a WS2 multilayer of 6 layers in AbA CaC AbA CaC AbA BcB order (stacking sequence read from the bottom up, capital letters denote anions) was studied in rev-vdW-DF2 with spin-orbit coupling (remark: not checked against measurements), where its fraction of the VBM probability density in layer 6 from the bottom equals 7 %, its CB edge position (0.53 of the way from the zone centre to K) vs. top vacuum level equals -4.495 eV, its fraction of the CBM probability density in layer 1 from the bottom equals 7 %, its fraction of the CBM probability density in layer 2 from the bottom equals 23 %, its fraction of the CBM probability density in layer 3 from the bottom equals 24 % and its fraction of the CBM probability density in layer 4 from the bottom equals 31 %.

a 6-layer stack of BN in Ab Bc Ab Bc Ca Bc stacking (sites lettered from the bottom, anions in capitals) was studied in r²SCAN+rVV10 (remark: not checked against measurements), where its fraction of the VBM probability density in layer 6 from the bottom equals 0.00 %, its E_CBM at M w.r.t. the vacuum above the top surface equals -1.204 eV, its fraction of the CBM probability density in layer 1 from the bottom equals 0.00 %, its fraction of the CBM probability density in layer 2 from the bottom equals 4 %, its fraction of the CBM probability density in layer 3 from the bottom equals 14 % and its fraction of the CBM probability density in layer 4 from the bottom equals 28 %.